Computed values

r2SCAN predicts that antiperovskite ClNa3O (+2% (001) biaxial strain, out-of-plane dimension fixed) has a low-frequency dielectric constant of 20.4.
optB86b-vdW predicts that BrClF2Pb2 (No. 99) has an average electron effective mass of 0.46 m0.
PBEsol predicts that filled skutterudite Fe4LaP12 ((001) in-plane biaxial strain of -0.5%) has a ρ of 5.292 g/cm3, a mean nearest-neighbour distance of 2.260 Å, a smallest first-neighbour distance of iron of 2.214 Å, a distance from iron to the furthest atom in its first coordination sphere of 2.222 Å and a strain perpendicular to the (001) plane of 0.233 %. When unstrained Fe4LaP12 (Im-3) is measured, the density is 5.08 g/cm³ (X-ray density, X-ray diffraction).
PBEsol gives FeNi (No. 166) (+1% strain along [0001], no Poisson relaxation) a mean nearest-neighbour distance of 2.472 Å, a smallest first-neighbour distance of iron of 2.472 Å and a distance from iron to the furthest atom in its first coordination sphere of 2.502 Å.
PBEsol predicts that TaNb2VO10 (Pm) (-0.75% biaxial strain in the (001) plane) has a distance from vanadium to the furthest atom in its first coordination sphere of 2.043 Å and a strain perpendicular to the (001) plane of 0.644 %.
PBE gives wurtzite AsGa (No. 186) ((0001) in-plane biaxial strain of +1.5%) a calculated bandgap of 0.27 eV. As measured, unstrained AsGa (F-43m) has a band gap of 1.43 eV (bulk).
PBE predicts that FeB-type SiTi (under uniaxial strain of -1% in the [001] direction) has an electronic density of states near the Fermi level (within about 0.2 eV) of 0.301 states/eV per atom.
rev-vdW-DF2 gives Mo2N4NbTi (No. 47) a calculated bandgap of 0.00 eV.